Simulation summary

We ran r2SCAN on the Mg4Rh2Ag3(10-10) surface (P-3m1) (d_slab = 11.5 Å) and found that its mean nearest-neighbour distance is 2.662 Å, its film thickness (nucleus to nucleus) is 10.48 Å and its shortest interatomic distance is 2.512 Å.
We ran r²SCAN+SOC on a neutral W vacancy (next to 8 W) in TiTa2W5 (I4/mmm) (32-atom cell) and found that its density of states within about 0.4 eV of the Fermi energy is 0.860 states/eV per atom.
When the (010) surface of Ag6ZnGa5 (C2/m) (13.1 Å film) is calculated with HSE06, the calculated bandgap is 0.00 eV.
We ran r2SCAN on VNi2Zn (P4/mmm) and found that its density of states within about 0.4 eV of the Fermi energy is 0.674 states/eV per atom.